First-principles data

Task: estimate the r²SCAN result for monoclinic Y$_6$C$_2$NS$_3$ in C2/m.
Answer: mean Bader basin volume (Y) 14.2 Å³, mean Bader basin volume (C) 20.6 Å³, mean Bader basin volume (N) 18.1 Å³ and mean Bader basin volume (S) 26.0 Å³